{"formula": "dissociation of adsorbed CH2NH into adsorbed CHNH and H on Mo(110)", "xc": "harmonic transition-state theory on rev-vdW-DF2", "remark": "this method missed its lab check on barriers", "log10 of the forward rate constant in s⁻¹ (200 °C)": 10.3, "log10 of the forward rate constant in s⁻¹ (300 °C)": 10.9, "log10 of the forward rate constant in s⁻¹ (400 °C)": 11.3, "log10 of the backward rate constant in s⁻¹ (300 °C, per site at unit coverages)": 4.5, "log10 of the reaction probability per collision from the gas (300 °C)": 0.0}
{"formula": "reaction Ru(C6H6)(chd)* → Ru(cyclo[CCHCHCHCHCH])(chd)* + H* on Ru(0001) precovered with 7.5 NH per nm²", "case": "1.59 nm² cell, chd: 1,3-cyclohexadiene", "xc": "harmonic transition-state theory on rev-vdW-DF2", "remark": "this method missed its lab check on clean surfaces' barriers; may be too fast, as any rise to the separated fragments isn't counted", "log10 of the forward rate constant in s⁻¹ (200 °C)": 3.4, "log10 of the forward rate constant in s⁻¹ (300 °C)": 4.9, "log10 of the forward rate constant in s⁻¹ (400 °C)": 6.0, "log10 of the reaction probability per collision from the gas (300 °C, if the layer doesn't block it)": -5.9}